Rb4PaNp3S8 in R-3m | r2SCAN+rVV10 | N(EF) 0.29 per eV per atom
TmPtSn in P-62m | r2SCAN | N(EF) 0.29 per eV per atom
YNi₄In in F-43m, #216 | r2SCAN | N(EF) 0.68 per eV per atom
CoPt₂O₆ in P-31m, #162 | r2SCAN+U | N(EF) 0.19 per eV per atom
SrLa2AlN in P4/mmm | r2SCAN+rVV10 | N(EF) 0.54 per eV per atom
Pu₃ICl₇ in P3m1, #156 | r2SCAN+rVV10 | N(EF) 0.72 per eV per atom
Ca4Mg in I4/m | r2SCAN | N(EF) 1.02 per eV per atom
MgCo6Zn6 in Immm | r2SCAN | N(EF) 0.39 per eV per atom
NbNi₂TeSe₂ in P2₁/m, #11 | r2SCAN+rVV10 | N(EF) 0.37 per eV per atom
UAsSe in P4/nmm, #129 | r2SCAN | N(EF) 0.54 per eV per atom
Hf₃Ti₂Pt₃ in P6₃/mcm, #193 | r2SCAN | N(EF) 0.66 per eV per atom
BaSrZnIn in F-43m, #216 | r2SCAN | N(EF) 0.90 per eV per atom
La₆Mg₂₃ in Fm-3m, #225 | r2SCAN | N(EF) 0.74 per eV per atom
La₈PdGe₂ in C2/m, #12 | r2SCAN | N(EF) 0.95 per eV per atom
Ca8RhSn2 in C2/m | r2SCAN | N(EF) 0.47 per eV per atom
YCo₃ in Cmcm, #63 | r2SCAN | N(EF) 0.65 per eV per atom
MgHfIrPd in F-43m, #216 | r2SCAN | N(EF) 0.46 per eV per atom
Y₂CuGa in P4/mmm, #123 | r2SCAN | N(EF) 0.61 per eV per atom
MoMn₄Ga in F-43m, #216 | r2SCAN | N(EF) 0.93 per eV per atom
BaPt₂In₂ in I4/mmm, #139 | r2SCAN | N(EF) 0.38 per eV per atom
Cu8Sn in I4/mmm | r2SCAN | N(EF) 0.29 per eV per atom
Hf₆MnAl₂ in P-62m, #189 | r2SCAN | N(EF) 0.90 per eV per atom
Cu₆AlSi in Pmm2, #25 | r2SCAN | N(EF) 0.27 per eV per atom
Hf₄Ni₃Rh in Pmm2, #25 | r2SCAN | N(EF) 0.65 per eV per atom